Calculated properties

Compound, Method, Remark, Molybdenum-hydrogen distance in the activated complex (bond being broken) [angstrom], "ν_imag of the transition state (magnitude, slab frozen) [1/cm]", Transition-state net Bader charge of the adsorbate [e], E_ZPE(TS) − E_ZPE(IS) [eV]
reaction MoH2(Cp)* → MoH(Cp)* + H* on Mo(321), rev-vdW-DF2, "the barrier may be far too high, as the path may not begin at the reactant's lowest pose", 2.48, 371, -0.78, 0.06